crystal & space group & method & ΔH$_f$ [eV/atom] \\
\hline
VFe$_2$Ir$_5$ & Fmm2 & r2SCAN & -0.27 \\
CrCoP & P$\bar{6}$2m & r2SCAN & -0.54 \\
YNiAl$_{11}$ & C2/m & r2SCAN & -0.20 \\
HfPt$_9$Al$_2$ & P4/mmm & r2SCAN & -0.88 \\